[r²SCAN] A15 Nb3Al [Pm-3n], (100) surface: surface energy = 2.23 J m-2
[linear response in r2SCAN] Ga₂RhRu [Fm-3m], spin-orbit: if heavy: electron-phonon interaction constant λ = 0.17
[r²SCAN] hcp Ni [P6₃/mmc], (20-21)-oriented surface: surface energy = 2.24 J m-2 [experiment: Ni (Fm-3m): mean surface energy 2.28 J/m² (solid-vapor surface)]
[r²SCAN] IrMgO₄ [P2/c]: theoretical direct band gap = 0.58 eV